[HSE06] TaIrRh (10-10) surface (P6_3/mmc), 3.8-Å-thick slab: density of states within about 0.2 eV of the Fermi level = 0.624 states/eV per atom
[mBEEF] SrRuSi2 (100) surface (P2_1/m), 9.0-Å-thick slab: density of states within about 0.2 eV of the Fermi level = 0.378 states/eV per atom
[PBEsol] InGaTe (P3m1): density of states within about 0.2 eV of the Fermi level = 0.334 states/eV per atom, mean Fermi velocity = 8.718 10⁵ m/s
[optPBE-vdW] Mg5Pt6In (001) surface (Immm), 6.3-Å-thick slab: density of states within about 0.2 eV of the Fermi level = 0.423 states/eV per atom
[HSE06] Y2Pt6Si (0001) surface (R-3m), 17.3-Å-thick slab: density of states within about 0.2 eV of the Fermi level = 0.222 states/eV per atom
[r2SCAN] Ti7Nb3 (100) surface (C2/m), 13.0-Å-thick slab: density of states within about 0.2 eV of the Fermi level = 1.533 states/eV per atom
[PBEsol] InCu3Au4Sn4 (100) surface (C2/m), 13.2-Å-thick slab: density of states within about 0.2 eV of the Fermi level = 0.367 states/eV per atom
[PBEsol] Ru3CuAl6 (010) surface (Amm2), 6.5-Å-thick slab: density of states within about 0.2 eV of the Fermi level = 0.458 states/eV per atom
[HSE12s+SOC] CaMgAuIn (110) surface (C2/m), 4.1-Å-thick slab (remark: doubtful): density of states within about 0.2 eV of the Fermi level = 0.656 states/eV per atom
[SCAN+rVV10] V7Mo2 (C2/m), (001) surface, 8.5 Å film: density of states within about 0.2 eV of the Fermi level = 1.367 states/eV per atom
[PBEsol] La2YSc (R3m): density of states within about 0.2 eV of the Fermi level = 1.432 states/eV per atom, mean Fermi velocity = 2.304 10⁵ m/s, shear modulus (Hill average) = 20.84 GPa, Young's modulus (Hill average) = 52.42 GPa, elastic constant C11 = 66.26 GPa, elastic constant C12 = 24.25 GPa
[PBEsol] YbMgGe (100) surface (Pnma), 10.8-Å-thick slab: density of states within about 0.2 eV of the Fermi level = 2.938 states/eV per atom